DFT results

GaN, Fe–H complex (Fe_Ga–Hᵢ), charge 0, spin 2, about Cs symmetry, nucleus: Fe with 1 H at 1.87 Å and 3 N at 1.93 to 1.94 Å, part of the defect and with the most spin by DD-PBE0 on HSE06 geometries (remark: transition-metal guests' couplings missed their lab check; the orbital term is left out, and may be large) → isotropic hyperfine constant a of iron-57 -16.6 MHz, anisotropic ⁵⁷Fe hyperfine coupling constant b (A∥ = a + 2b) -4.81 MHz
amorphous In-Ga oxide (In:Ga = 2:1), Ga atom (bonded to 4 O at 1.83 to 1.90 Å), defect-free, quenched sample 1 by LAK on r²SCAN geometries (remark: such values missed their lab check; a learned potential made the glass) → C_Q (e²qQ/h) of ⁷¹Ga -15.8 MHz
bare TiN(100), reaction [C6H6N]* + WCl5 → Cl* + [C6H6N]WCl4 at a full inhibitor layer of aniline (bound by aniline → C6H6N* + ½ H2; 4.5 per nm²), 1.78 nm² cell by r²SCAN+rVV10 (remark: not checked against measurements; an inhibitor lifts off the surface, over an unknown barrier; from a constrained structure, not a true saddle) → transition-state energy relative to the separated reactants -1.71 eV
gas-phase dissociative ionization e⁻ + SiH2(thf) → SiH2⁺ + THF + 2 e⁻, thf: tetrahydrofuran by ωB97M-V//ωB97X-D3(BJ) (remark: not checked against measurements) → thermochemical threshold at 0 K 9.98 eV
gaseous Ni(hfac)2, hfac: hexafluoroacetylacetonato by ωB97M(2)//PBE0-D3(BJ) (remark: a ground state's spin is unsure) → open-shell broken-symmetry singlet energy relative to the triplet -34.7 kJ/mol
an isolated pair of neutral C and Pb atoms, lowest electronic state found, relative to the separate atoms by scalar-relativistic MP2 (remark: not checked against measurements) → pair potential V(r) at r = 0.3 Å 3181.7 eV, pair potential V(r) at r = 0.35 Å 2154.3 eV, pair potential V(r) at r = 0.4 Å 1512.1 eV, pair potential V(r) at r = 0.45 Å 1095.0 eV, pair potential V(r) at r = 0.5 Å 809.5 eV, pair potential V(r) at r = 0.6 Å 456.3 eV
the aqueous cleavage of the In-P bond of In(OH)2(H2O)-PH2 (a cluster model of InP) by acetic acid, 3 further explicit waters, etchant at 1 mol/L, a path on which the metal first binds the new group by B3LYP-D4/C-PCM (remark: this method missed its lab check; the metal has fewer neighbors than in many solids, so may react far more easily than its film; the metal may hold too few waters; ωB97M-V's barriers on metals are below measured ones) → ΔG(lower → upper point) at T = 25 °C using the barrier-determining pair from ωB97M-V 93.0 kJ/mol
initially clean Ru(0001) with 7.9 Cl atoms added per nm², recoil ejection of Cl from the surface, outward normal impulse on an outermost chlorine atom bound to the surface via 3 ruthenium neighbors, 0.76 nm² simulation cell at 0 K by r²SCAN molecular dynamics (remark: not checked against measurements) → estimated outward kinetic energy of the ejected Cl atom after a recoil of 3.513 eV 0.16 eV, estimated outward kinetic energy of the ejected Cl atom after a recoil of 4.802 eV 1.47 eV
amorphous InGaZnO4, O atom (bonded to 2 In and 1 Ga; to 3 In and 1 Ga without the defect; 3.82 Å from the defect) at interstitial H (charge -1; as a hydroxyl; nearest metals Ga at 2.2 Å, Ga at 2.5 Å, Ga at 2.7 Å, Zn at 2.8 Å and In at 3.0 Å) by HSE06 on r²SCAN geometries (remark: such values missed their lab check; a learned potential made the glass; metals trap two of the electrons, and in HSE06 such forms are almost never as stable as charge +1; includes a lasting rearrangement of the glass) → ¹⁷O quadrupole coupling C_Q (eQV_zz/h) 5.62 MHz
CoI* on Co(0001) by r²SCAN+rVV10//rev-vdW-DF2 (remark: the same calculation in rev-vdW-DF2 missed its lab check) → formation energy referenced to solid Co and gas-phase HI and H₂ -1.27 eV
C interstitial at SiO₂/4H-SiC interfaces on the two polar faces, 3.3 Å into the amorphous SiO2 from interface 1, the Si face, (0001), of 4H-SiC against SiO2, bonded to 1 O + 1 Si at charge +2, bonded to 1 O + 2 Si at charge -2 by HISS (remark: one site in one model; includes a wider rearrangement of the stack; the same calculation in HSE06 missed its lab check) → E(+2/+1) − E_V in terms of the 4H-SiC valence band edge 0.45 eV, E(+1/0) − E_V in terms of the 4H-SiC valence band edge 0.94 eV, E(0/-1) − E_V in terms of the 4H-SiC valence band edge 3.05 eV
amorphous Al₂O₃ surface bearing 7.2 OH per square nanometre, etch step *Al + *OH + HF(g) + H2O(g) → *Al-F + H2O(g) + H2O(g) (HF turning OH into H2O, with H2O as the proton's relay), lateral cell area of 1.11 nm² by r²SCAN+rVV10 (remark: one patch of a glass that a learned potential made; the surface is metastable, as it has a lower form) → product-state length of the new Al-F bond 1.68 Å
dissociative attachment process e + SbHCl → Cl⁻ + SbH in the gas phase by B2GP-PLYP-D3(BJ)//ωB97X-D3(BJ) (remark: not checked against measurements) → thermochemical threshold at 0 K -0.42 eV
slab model of the antipolar orthorhombic Pbca HfO₂ (100) surface (free-standing, 4 cation layers), pristine surface, indexed using lattice parameters 10.0, 5.2 and 5.0 Å by HSE06 on r²SCAN+rVV10 geometries (remark: not checked against measurements; it may have no barrier to the lower form; only metastable; the k-mesh can miss a band edge) → IP (average of both sides) 8.17 eV, χ (mean of both faces) 2.79 eV, calculated bandgap energy (counting any surface states) 5.39 eV
gaseous In(allyl), name: (allyl)indium by r²SCAN-D4//ωB97X-D3(BJ) (remark: not checked against measurements; a structure keeps a stray imaginary mode) → vertical ionization potential 7.40 eV, adiabatic ionisation energy 6.88 eV, vertical electron affinity EA_v 0.26 eV, adiabatic electron affinity (AEA) 0.31 eV
gas-phase dissociative ionization e⁻ + GeH2(vinyl) → GeH2 + C2H3⁺ + 2 e⁻ by B2GP-PLYP-D3(BJ)//ωB97X-D3(BJ) (remark: not checked against measurements) → thermochemical threshold at 0 K 11.19 eV